Computed values

- Mg₄SnSiO₈ (F4̄3m, #216), -2.4% isotropic strain within the (001) plane: GGA-PBEsol electron effective mass 0.34 m₀
- ScGaSb₂ (P3m1, #156): PW91 electron effective mass 0.07 m₀